Crystal & Space group & Case & Functional & Remark & Result \\
\hline
Tl₂Ru₂O₇ pyrochlore & - & double counting: following, bands: pbesol, kelvin: 600 & PBEsol+DMFT at 600 K, paramagnetic, with an assumed rate for phonons & - & DMFT-calculated dc resistivity in the PM phase at 600 K 284 μΩ·cm; S(600 K) from paramagnetic DMFT 2.1 μV/K \\
iron cobalt phosphide (FeCoP) & No. 62 & double counting: fixed, bands: r2scan, kelvin: 600 & r²SCAN+DMFT at 600 K with no U on the anions and a fixed double counting, paramagnetic, with an assumed rate for phonons & - & DMFT-calculated dc resistivity in the PM phase at 600 K 192 μΩ·cm \\
Fe5Al6 & Immm & - & r²SCAN+DMFT at 600 K with a fixed double counting, paramagnetic, with an assumed rate for phonons & - & DMFT-calculated dc resistivity in the PM phase at 600 K 139 μΩ·cm; S(600 K) from paramagnetic DMFT -12 μV/K \\
iron cobalt boride (Fe₂CoB₂) & No. 127 & - & r²SCAN+DMFT at 600 K with a fixed double counting, paramagnetic, with an assumed rate for phonons & - & DMFT-calculated dc resistivity in the PM phase at 600 K 87 μΩ·cm \\
rubidium lanthanum manganese oxide (RbLa₂Mn₂O₇) & No. 139 & double counting: following, bands: pbesol, kelvin: 600 & PBEsol+DMFT at 600 K, paramagnetic, with an assumed rate for phonons & - & DMFT-calculated dc resistivity in the PM phase at 600 K 3611 μΩ·cm; S(600 K) from paramagnetic DMFT -10.5 μV/K \\
Fe-Co compound FeCo₄ & No. 87 & j: 1.3, double counting: fixed, bands: r2scan, kelvin: 600 & r²SCAN+DMFT at 600 K with J = 1.3 eV and a fixed double counting, paramagnetic, with an assumed rate for phonons & - & DMFT-calculated dc resistivity in the PM phase at 600 K 81 μΩ·cm; S(600 K) from paramagnetic DMFT 5.3 μV/K \\
Mn6Co5Ga & Cmmm & j: 0.6, double counting: fixed, bands: r2scan, kelvin: 600 & r²SCAN+DMFT at 600 K with J = 0.6 eV and a fixed double counting, paramagnetic, with an assumed rate for phonons & - & DMFT-calculated dc resistivity in the PM phase at 600 K 109 μΩ·cm; S(600 K) from paramagnetic DMFT -3 μV/K \\
NiAs-type MnSb & - & - & r²SCAN+DMFT at 600 K with a fixed double counting, paramagnetic, with an assumed rate for phonons & - & DMFT-calculated dc resistivity in the PM phase at 600 K 191 μΩ·cm; S(600 K) from paramagnetic DMFT -6 μV/K \\
bismuth ruthenium oxide (Bi₅Ru₂O₁₂) & No. 12 & j: 0.9, double counting: following, bands: r2scan, kelvin: 600 & r²SCAN+DMFT at 600 K with J = 0.9 eV, paramagnetic, with an assumed rate for phonons & - & DMFT-calculated dc resistivity in the PM phase at 600 K 6858 μΩ·cm \\
L21 Co₂VAl & - & j: 0.2, double counting: fixed, bands: r2scan, kelvin: 600 & r²SCAN+DMFT at 600 K with J = 0.2 eV and a fixed double counting, paramagnetic, with an assumed rate for phonons & with mostly assumed scattering & DMFT-calculated dc resistivity in the PM phase at 600 K 87 μΩ·cm; S(600 K) from paramagnetic DMFT -27 μV/K \\
Fe-Ga compound Fe₃Ga₂ & No. 166 & - & r²SCAN+DMFT at 600 K with a fixed double counting, paramagnetic, with an assumed rate for phonons & - & DMFT-calculated dc resistivity in the PM phase at 600 K 158 μΩ·cm \\
Fe5Pd4 & I4/mmm & double counting: fixed, bands: pbesol, kelvin: 600 & PBEsol+DMFT at 600 K with a fixed double counting, paramagnetic, with an assumed rate for phonons & - & DMFT-calculated dc resistivity in the PM phase at 600 K 99 μΩ·cm; S(600 K) from paramagnetic DMFT -7 μV/K \\
Ti-V-Fe compound Ti₅VFe₄ & No. 123 & - & r²SCAN+DMFT at 600 K with a fixed double counting, paramagnetic, with an assumed rate for phonons & with mostly assumed scattering & DMFT-calculated dc resistivity in the PM phase at 600 K 55 μΩ·cm; S(600 K) from paramagnetic DMFT -4 μV/K \\